Simulation summary

At the WC level, WFe4Al (space group F-43m, cubic) shows a density of states N(E) averaged over approximately E_F ± 0.4 eV of 0.937 states/eV per atom, a spin polarisation of the electronic states near the Fermi level of -9.70 % and a maximum site-projected spin moment of 1.761 Bohr magnetons. According to DFT-PBEsol, Ti5Co4Al (101) (space group P4/mmm, tetragonal) (film thickness 5.7 Å) has a magnetization M of 0.15 μ_B/atom. According to hybrid DFT (HSE06), the (100) surface of V2O3 (space group C2/m) (9.9 Å film) (remark: doubtful: it includes the strain energy of another functional's geometry) has a surface energy γ of 1.15 J m-2. At the hybrid DFT (HSE06) level, a film with its surfaces parallel to the (010) planes of PtNi2 (≈11 Å thick, Ni → Fe substitution at the outermost Ni sites) shows a work function of 4.82 eV. At the DFT (LDA) level, the (010) surface of CaAuInGa (space group Cmc21) (5.3 Å film) shows a calculated E_g of 0.00 eV. At the optB88-vdW level, a neutral palladium-site vacancy (V_Pd) in PdCuTe4 (space group P2/m, monoclinic) (24-atom cell, μ_i = μ_i(pure element)) (remark: doubtful: it includes the strain energy of another functional's geometry) shows a formation energy of 1.51 eV. At the MACE-MPA-0 (machine-learned potential) level, Pt6Ag2Zn (space group Fmmm, orthorhombic) shows a bulk modulus K of 176 GPa. According to WC, V2MoMn (110) (space group F-43m, cubic) (film thickness 8.3 Å) has a work function of 4.39 eV. According to r²SCAN+SOC, CuSn2 (space group Pnma) has a density of states N(E) averaged over approximately E_F ± 0.4 eV of 0.377 states/eV per atom. According to DFT (r2SCAN), the (100) surface of Na2MgSnSe4 (space group I-4) (10.3 Å film) (remark: doubtful: the cells may differ in a second way, such as a distortion that only some of them made, so their differences needn't come from the stated change) has a surface energy γ of 0.40 J m-2. At the HSE03 level, the (110) surface of FePt4Zn (space group P4/mmm) (3.9 Å film) shows a work function of 5.17 eV. At the optB86b-vdW level, MgAg2TiSe4 (space group I-4, tetragonal) (remark: doubtful) shows an effective mass of electrons of 0.99 m₀. At the hybrid DFT (HSE06) level, a mercury dopant on an aluminum site (Hg_Al) (3-fold site) in nickel trialuminide (NiAl3) (space group Pnma, orthorhombic) (substituted fraction x = 1/24) shows a density of states N(E) averaged over approximately E_F ± 0.4 eV of 0.247 states/eV per atom. According to mTASK, SrScAgTe3 (space group Cmcm, orthorhombic) has a strong-absorption onset (α = 10 μm⁻¹) of 2.366 eV, a reflectance (589 nm) of 27.77 %, a real part of the complex refractive index at 589 nm of 3.217, a k at 589 nm of 0.177, a real part of the complex refractive index at 193 nm of 2.002 and a k at 193 nm of 1.573. According to vdW-DF3-opt1, the (010) surface of CaCuIn2 (space group Cmcm) (5.3 Å film) (remark: doubtful: it includes the strain energy of another functional's geometry) has a surface energy γ of 0.83 J m-2. According to AM05, a neutral oxygen interstitial (O_i) in CoPdNi2 (space group I-4m2, tetragonal) (32-atom supercell) has a density of states N(E) averaged over approximately E_F ± 0.4 eV of 1.316 states/eV per atom, a spin polarisation of the electronic states near the Fermi level of -64.75 % and a maximum site-projected spin moment of 1.825 Bohr magnetons.